Simulation summary

| Formula | Case | Method | Remark | Mean energy of the fourth-lowest majority-spin Nb d level in the conduction band (above the valence band edge) [eV] | Bottom of the fourth-lowest majority-spin Nb d level in the conduction band (above the valence band edge) [eV] | Top of the fourth-lowest majority-spin Nb d level in the conduction band (above the valence band edge) [eV] | Filling of the fourth-lowest majority-spin Nb d level in the conduction band [%] | Share on Nb of the fourth-lowest majority-spin Nb d level in the conduction band [%] |
|---|---|---|---|---|---|---|---|---|
| β-Ga2O3 (C2/m) with substitutional Nb_Ga at a concentration of 3.2×10²¹ cm⁻³ (8.33% of Ga sites) | neutral dopant in a periodic supercell, site coordinated by 6 O, undoped r2SCAN lattice parameters, Cs site symmetry, without SOC | r2SCAN | not checked against measurements; dopant states pin the Fermi level, so the carrier count is an estimate | 4.72 | 4.68 | 4.80 | 0.0 | 74 |